First-principles data

Crystal & Case & Functional & Remark & Log10 of the reaction probability per collision from the gas (300 °C, if the layer doesn't block it) \\
\hline
CH3OH(ads) → CH2OH(ads) + H(ads) on MeCp-covered Ru(0001) (1.9 MeCp/nm²) & surface cell area 1.59 nm² & harmonic transition-state theory on optB88-vdW//rev-vdW-DF2 & the same calculation in rev-vdW-DF2 missed its lab check on clean surfaces' barriers; any barrier to entering the layer is left out & -4.2 \\